{"compound": "SnSi2C3", "space_group": "Imm2", "method": "PBE", "remark": "without LO-TO splitting", "highest-frequency Γ mode without LO–TO splitting [1/cm]": 809}
{"compound": "Mg2AuCd", "space_group": "Fm-3m", "method": "MACE-MPA-0 (machine-learned potential)", "remark": "without LO-TO splitting", "highest-frequency Γ mode without LO–TO splitting [1/cm]": 216}
{"compound": "IrPtSi2", "space_group": "Pmc21", "method": "PET-OMat-S (machine-learned potential)", "remark": "without LO-TO splitting", "highest-frequency Γ mode without LO–TO splitting [1/cm]": 425}
{"compound": "HfZrMo2C4", "space_group": "C2/m", "method": "PET-MAD-S 1.6 (machine-learned potential)", "remark": "without LO-TO splitting", "highest-frequency Γ mode without LO–TO splitting [1/cm]": 669}
{"compound": "Sr2HfTiO6", "space_group": "I4/m", "method": "PBEsol", "remark": "without LO-TO splitting", "highest-frequency Γ mode without LO–TO splitting [1/cm]": 822}
{"compound": "In2PSb", "space_group": "R-3m", "method": "MACE-MPA-0 (machine-learned potential)", "remark": "without LO-TO splitting", "highest-frequency Γ mode without LO–TO splitting [1/cm]": 160}
{"compound": "Pb2SnS2Te", "space_group": "P3m1", "method": "PET-MAD-S 1.6 (machine-learned potential)", "remark": "without LO-TO splitting", "highest-frequency Γ mode without LO–TO splitting [1/cm]": 217}
{"compound": "AgCuAl3", "space_group": "P3m1", "method": "PBEsol", "remark": "without LO-TO splitting", "highest-frequency Γ mode without LO–TO splitting [1/cm]": 336}